Zr5Sn3 (P6_3/mcm); DFT (r2SCAN); net spin moment: 0.00 Bohr magnetons per atom